Calculated properties

compound, symmetry, case, functional, result
intermetallic TiAuAl2, P4/mmm, -, MS0, mean density of states in a window of roughly ±0.4 eV centred on EF 0.454 states/eV per atom
MnFeSi2, P4/mmm, "neutral Si-on-Fe antisite, 32-atom cell, from the pure elements", DFT-PBEsol, formation energy E_f 2.6 eV
Cs2ScCoBr6 (cesium scandium cobalt bromide), P-3m1, "(10-10) slab, 6.6-Å-thick slab", MACE-MPA-0+D3(BJ) (machine-learned potential), surface energy γ 0.2 J/m²
intermetallic MgCe6Sn, P4/mmm, -, DFT-PBEsol, largest atomic spin magnetic moment 0.733 μB
BiGaO3 (bismuth gallium oxide), Pnma, "(100) slab, 8.4-Å-thick slab", DFT (LDA), "calculated direct gap Eg,dir 2.214 eV"
Ca2Bi2SbPO8, Cm, -, DFT-r2SCAN, me* 0.96 m0
Ag2 Mg1 S1 Se3 Si1, Cm, "chlorine atom occupying a selenium lattice site (Cl_Se) (site 1 of 2), 1 of 12 replaced", PET-OMat-S (machine-learned potential), substitution energy 0.1 eV
intermetallic Ti3MoIr, Cmcm, -, PET-OMat-S (machine-learned potential), lowest Γ-point phonon frequency excluding acoustic modes (imaginary reported as negative) 101.0 1/cm
Ge1 S1 Se5 Sn2, Cm, -, r2SCAN+D3(BJ), average distance from Sn to its 6 nearest neighbors 2.678 Å; average distance from Ge to its 6 nearest neighbors 2.555 Å
Ca1 Cu1 La1 S1 Se2, Cmcm, "neutral vacant copper site (Va_Cu), 36-site supercell, all Δμ = 0 relative to the elemental phases", MACE-MPA-0 (machine-learned potential), formation energy E_f -0.2 eV
ordered Ga0.5Al2.5N2P, P3m1, "neutral antisite phosphorus on the nitrogen sublattice (P_N) (site 2 of 4), 36-site supercell, all Δμ = 0 relative to the elemental phases", DFT-r2SCAN, formation energy E_f 1.9 eV
spinel MgGa2O4, Fd-3m, -, DFT-r2SCAN, "isotropic aggregate VP 7.628 km/s; speed of sound (shear waves, polycrystal) 4.085 km/s; ΘD (elastic) 622.3 K"